Calculated properties

formula	case	functional	remark	result
amorphous GaZnO_x (Ga/Zn = 5/1)	O atom (bonded to 2 Ga and 1 Zn; to 2 Ga and 2 Zn without the defect; 2.49 Å from the defect) at an O vacancy holding one H (charge +1; as H on metal; the missing O was bonded to 3 Ga; nearest metals Ga at 1.6 Å, Ga at 2.0 Å, Ga at 3.0 Å, Ga at 3.1 Å and Zn at 3.3 Å)	LAK on r²SCAN geometries	such values missed their lab check; a learned potential made the glass; includes a lasting rearrangement of the glass	C_Q (e²qQ/h) of ¹⁷O 4.62 MHz
amorphous InZnO_x (In/Zn = 1/1)	O atom (bonded to 2 In and 2 Zn at 1.98 to 2.24 Å), quenched structure 5, no defects	LAK on r²SCAN geometries	such values missed their lab check; a learned potential made the glass	C_Q (e²qQ/h) of ¹⁷O -3.88 MHz
amorphous GaZnO_x (Ga/Zn = 1/2)	O atom (bonded to 1 Ga and 2 Zn; 3.11 Å from the defect) at interstitial H (charge +1; as a hydroxyl; nearest metals Zn at 2.3 Å, Zn at 2.5 Å, Ga at 2.6 Å, Zn at 2.8 Å and Ga at 2.9 Å)	DFT-r2SCAN	such values missed their lab check; a learned potential made the glass; includes a lasting rearrangement of the glass	C_Q (e²qQ/h) of ¹⁷O 5.53 MHz; EFG asymmetry parameter η 0.08
amorphous GaZnO_x (Ga/Zn = 1/5)	O atom (bonded to 1 Ga and 2 Zn at 1.84 to 1.96 Å) (the higher in coupling of 2 such), quenched structure 4, no defects	LAK on r²SCAN geometries	such values missed their lab check; a learned potential made the glass	C_Q (e²qQ/h) of ¹⁷O 5.29 MHz
underdense amorphous InGaZnO4 of density 5.24 g/cm³	O atom (bonded to 2 In and 1 Ga; to 2 In and 2 Ga without the defect; 3.21 Å from the defect) at interstitial H (charge +1; as a hydroxyl; nearest metals Ga at 2.4 Å, Ga at 2.6 Å, In at 2.8 Å, In at 3.1 Å and Zn at 3.3 Å)	LAK on r²SCAN geometries	such values missed their lab check; a learned potential made the glass; includes a lasting rearrangement of the glass	C_Q (e²qQ/h) of ¹⁷O -1.78 MHz
amorphous mixed oxide of indium, gallium and zinc in the atomic proportions 3:2:1	O atom (bonded to 4 In at 2.08 to 2.18 Å), quenched structure 8, no defects	r²SCAN with semicore states	such values missed their lab check; a learned potential made the glass	C_Q (e²qQ/h) of ¹⁷O -1.93 MHz
amorphous GaZnO_x (Ga/Zn = 2/1)	O atom (bonded to 1 Ga and 2 Zn; to 2 Ga and 2 Zn without the defect; 3.68 Å from the defect) at interstitial H (charge +1; as a hydroxyl; nearest metals Zn at 2.3 Å, Ga at 2.4 Å, Ga at 2.9 Å, Zn at 3.0 Å and Ga at 3.1 Å)	HSE06 on r²SCAN geometries	such values missed their lab check; a learned potential made the glass; includes a lasting rearrangement of the glass	C_Q (e²qQ/h) of ¹⁷O -3.81 MHz
amorphous mixed oxide of indium, gallium and zinc in the atomic proportions 2:1:3	O atom (bonded to 1 Ga and 3 Zn; 2.79 Å from the defect) at interstitial H (charge +1; as a hydroxyl; nearest metals In at 2.4 Å, Zn at 2.4 Å, Zn at 2.5 Å, Zn at 2.6 Å and Zn at 2.7 Å)	DFT-r2SCAN	such values missed their lab check; a learned potential made the glass; the sign means little, as η is near 1	C_Q (e²qQ/h) of ¹⁷O 2.93 MHz; EFG asymmetry parameter η 0.99
amorphous InGaO_x (In/Ga = 1/2)	O atom (bonded to 2 In and 1 Ga; 3.01 Å from the defect) at an O vacancy (charge +2; the missing O was bonded to 3 Ga; nearest metals Ga at 1.9 Å, Ga at 2.1 Å, Ga at 2.4 Å, Ga at 3.1 Å and In at 3.3 Å)	LAK on r²SCAN geometries	such values missed their lab check; a learned potential made the glass	C_Q (e²qQ/h) of ¹⁷O 5.47 MHz
amorphous InZnO_x (In/Zn = 1/2)	O atom (bonded to 1 In and 4 Zn; 3.18 Å from the defect) at an O vacancy (charge +2; the missing O was bonded to 2 In and 2 Zn; nearest metals In at 2.2 Å, Zn at 2.2 Å, In at 2.3 Å, Zn at 2.8 Å and Zn at 3.4 Å)	DFT-r2SCAN	such values missed their lab check; a learned potential made the glass	C_Q (e²qQ/h) of ¹⁷O -1.76 MHz; EFG asymmetry parameter η 0.66
amorphous mixed oxide of indium, gallium and zinc in the atomic proportions 5:1:3	O atom (bonded to 2 In and 1 Ga; 3.51 Å from the defect) at interstitial H (charge +1; as a hydroxyl; nearest metals In at 2.5 Å, Ga at 2.5 Å, Zn at 2.9 Å, In at 2.9 Å and In at 3.1 Å)	HSE06 on r²SCAN geometries	such values missed their lab check; a learned potential made the glass; includes a lasting rearrangement of the glass	C_Q (e²qQ/h) of ¹⁷O 5.16 MHz
amorphous GaZnO_x (Ga/Zn = 1/1)	O atom (bonded to 2 Ga and 1 Zn at 1.80 to 1.96 Å), quenched structure 5, no defects	LAK on r²SCAN geometries	such values missed their lab check; a learned potential made the glass	C_Q (e²qQ/h) of ¹⁷O 4.56 MHz
amorphous mixed oxide of indium, gallium and zinc in the atomic proportions 1:4:1	O atom (bonded to 2 Ga and 1 Zn; 3.88 Å from the defect) at an O vacancy (charge 0; the missing O was bonded to 3 Ga; nearest metals Ga at 1.2 Å, Ga at 1.7 Å, Ga at 3.0 Å, Zn at 3.1 Å and Ga at 3.5 Å)	HSE06 on r²SCAN geometries	such values missed their lab check; a learned potential made the glass	C_Q (e²qQ/h) of ¹⁷O 5.86 MHz
amorphous In-Ga oxide (In:Ga = 1:1)	O atom (bonded to 2 In and 2 Ga; 3.87 Å from the defect) at interstitial H (charge +1; as a hydroxyl; nearest metals Ga at 2.4 Å, Ga at 2.4 Å, In at 2.8 Å, In at 2.9 Å and Ga at 3.0 Å)	DFT-r2SCAN	such values missed their lab check; a learned potential made the glass; includes a lasting rearrangement of the glass	C_Q (e²qQ/h) of ¹⁷O -1.97 MHz; EFG asymmetry parameter η 0.48
amorphous In-Ga oxide (In:Ga = 3:1)	O atom (bonded to 3 In; 3.38 Å from the defect) at an O vacancy (charge 0; the missing O was bonded to 3 In and 1 Ga; nearest metals In at 1.8 Å, In at 2.0 Å, Ga at 2.1 Å, In at 2.7 Å and Ga at 3.7 Å)	LAK on r²SCAN geometries	such values missed their lab check; a learned potential made the glass; it may ionize in a larger cell	C_Q (e²qQ/h) of ¹⁷O 4.05 MHz
amorphous InZnO_x (In/Zn = 5/1)	O atom (bonded to 4 In; 3.97 Å from the defect) at interstitial H (charge +1; as a hydroxyl; nearest metals In at 2.6 Å, In at 2.6 Å, In at 2.6 Å, In at 2.8 Å and In at 3.4 Å)	HSE06 on r²SCAN geometries	such values missed their lab check; a learned potential made the glass	C_Q (e²qQ/h) of ¹⁷O 1.68 MHz
amorphous InGaO_x (In/Ga = 1/5)	O atom (bonded to 3 Ga; 2.23 Å from the defect) at an O vacancy holding one H (charge +1; as H on metal; the missing O was bonded to 1 In and 2 Ga; nearest metals Ga at 1.7 Å, In at 2.1 Å, Ga at 2.3 Å, Ga at 3.2 Å and Ga at 3.4 Å)	DFT-r2SCAN	such values missed their lab check; a learned potential made the glass	C_Q (e²qQ/h) of ¹⁷O 5.53 MHz; EFG asymmetry parameter η 0.09
amorphous mixed oxide of indium, gallium and zinc in the atomic proportions 3:1:1	O atom (bonded to 3 In; 3.56 Å from the defect) at interstitial H (charge +1; as a hydroxyl; nearest metals Zn at 2.3 Å, Zn at 2.5 Å, In at 2.6 Å, In at 2.8 Å and In at 2.8 Å)	DFT-r2SCAN	such values missed their lab check; a learned potential made the glass; includes a lasting rearrangement of the glass	C_Q (e²qQ/h) of ¹⁷O 5.00 MHz; EFG asymmetry parameter η 0.40
amorphous In-Ga oxide (In:Ga = 2:1)	O atom (of a hydroxyl; neighbours In at 2.18 Å (which has 5 O), In at 2.18 Å (6 O); H at 0.968 Å; 0.97 Å from the defect) at interstitial H (charge -1; as a hydroxyl; nearest metals In at 2.5 Å, In at 2.6 Å, In at 2.7 Å, Ga at 2.8 Å and Ga at 3.1 Å)	HSE06 on r²SCAN geometries	such values missed their lab check; a learned potential made the glass; metals trap two of the electrons, and in HSE06 such forms are almost never as stable as charge +1; includes a lasting rearrangement of the glass; the sign means little, as η is near 1	C_Q (e²qQ/h) of ¹⁷O 7.17 MHz; EFG asymmetry parameter η 0.78
non-crystalline Ga2O3	O atom (bonded to 3 Ga at 1.88 to 1.96 Å), quenched structure 7, no defects	LAK on r²SCAN geometries	such values missed their lab check; a learned potential made the glass	C_Q (e²qQ/h) of ¹⁷O 4.05 MHz
amorphous In-Ga-Zn oxide (In:Ga:Zn = 1:3:6)	O atom (bonded to 1 Ga and 3 Zn at 1.94 to 2.10 Å), defect-free, quenched sample 6	LAK on r²SCAN geometries	such values missed their lab check; a learned potential made the glass	C_Q (e²qQ/h) of ¹⁷O 5.41 MHz
amorphous mixed oxide of indium, gallium and zinc in the atomic proportions 2:3:1	O atom (bonded to 2 Ga and 1 Zn; 3.17 Å from the defect) at an O vacancy holding one H (charge +1; as H on metal; the missing O was bonded to 1 In, 2 Ga and 1 Zn; nearest metals Ga at 2.0 Å, Zn at 2.1 Å, In at 2.3 Å, Ga at 2.4 Å and Ga at 3.4 Å)	HSE06 on r²SCAN geometries	such values missed their lab check; a learned potential made the glass; includes a lasting rearrangement of the glass	C_Q (e²qQ/h) of ¹⁷O 5.45 MHz
amorphous In-Zn oxide (In:Zn = 1:3)	O atom (bonded to 4 Zn; 3.20 Å from the defect) at interstitial H (charge -1; as H on metal; nearest metals Zn at 1.6 Å, Zn at 1.7 Å, Zn at 2.8 Å, Zn at 3.1 Å and Zn at 3.2 Å)	LAK on r²SCAN geometries	such values missed their lab check; a learned potential made the glass; usually not the lowest form at this charge; includes a lasting rearrangement of the glass; the sign means little, as η is near 1	C_Q (e²qQ/h) of ¹⁷O -3.01 MHz
amorphous InZnO_x (In/Zn = 2/1)	O atom (bonded to 4 In at 2.06 to 2.25 Å), quenched structure 4, no defects	r²SCAN with semicore states	such values missed their lab check; a learned potential made the glass; the sign means little, as η is near 1	C_Q (e²qQ/h) of ¹⁷O 2.47 MHz
amorphous mixed oxide of indium, gallium and zinc in the atomic proportions 2:1:2	O atom (bonded to 1 In and 3 Zn; 3.35 Å from the defect) at interstitial H (charge -1; as H on metal; nearest metals Zn at 1.6 Å, In at 1.9 Å, Ga at 3.4 Å, Zn at 3.5 Å and Zn at 3.5 Å)	DFT-r2SCAN	such values missed their lab check; a learned potential made the glass; usually not the lowest form at this charge; the sign means little, as η is near 1	C_Q (e²qQ/h) of ¹⁷O -3.22 MHz; EFG asymmetry parameter η 0.94
amorphous mixed oxide of indium, gallium and zinc in the atomic proportions 1:2:1	O atom (bonded to 1 In and 2 Zn; 3.13 Å from the defect) at interstitial H (charge -1; as H on metal; nearest metals Ga at 1.6 Å, Ga at 2.7 Å, Ga at 2.9 Å, Zn at 3.2 Å and Zn at 3.4 Å)	LAK on r²SCAN geometries	such values missed their lab check; a learned potential made the glass; usually not the lowest form at this charge	C_Q (e²qQ/h) of ¹⁷O 5.02 MHz
amorphous mixed oxide of indium, gallium and zinc in the atomic proportions 4:1:1	O atom (bonded to 4 In; 2.88 Å from the defect) at an O vacancy holding two H (charge +2; as one H on metal and a hydroxyl; the missing O was bonded to 3 In; nearest metals In at 2.1 Å, In at 2.1 Å, In at 2.2 Å, In at 3.0 Å and In at 3.5 Å)	LAK on r²SCAN geometries	such values missed their lab check; a learned potential made the glass; the structure isn't a minimum in HSE06	C_Q (e²qQ/h) of ¹⁷O 1.87 MHz
amorphous mixed oxide of indium, gallium and zinc in the atomic proportions 2:1:1	O atom (bonded to 4 In; 3.51 Å from the defect) at an O vacancy (charge +2; the missing O was bonded to 1 In and 2 Ga; nearest metals Ga at 1.7 Å, Ga at 2.2 Å, In at 2.3 Å, Zn at 3.1 Å and In at 3.3 Å)	HSE06 on r²SCAN geometries	such values missed their lab check; a learned potential made the glass; includes a lasting rearrangement of the glass	C_Q (e²qQ/h) of ¹⁷O 2.69 MHz